{"formula": "wurtzite GaN", "sg": "P63mc", "case": "Fe on Ga's site next to a vacancy of N, charge +1, spin 5/2, about Cs symmetry, nucleus: Ga with 4 N at 1.94 to 1.96 Å, 3.19 Å from the atom with the most spin, mean of 2 alike", "xc": "DFT-HSE06", "nuclear quadrupole coupling constant (NQCC) of gallium-69 [MHz]": 6.90, "electric field gradient asymmetry parameter": 0.66, "integrated spin magnetization in the atom's Voronoi volume [electrons]": 0.010, "l = 0 projected spin population in the atom's PAW sphere [electrons]": 0.002, "spin-up minus spin-down p occupation in the atom's PAW sphere [electrons]": 0.006, "atomic d spin population ρ_d (PAW sphere) [electrons]": 0.004}